Formula & Symmetry & System & Theory & Calculated lowest direct band-gap energy E_dir [eV] \\
\hline
PbCdS2 & P3m1 & at 0.5 GPa & WC & 1.796 \\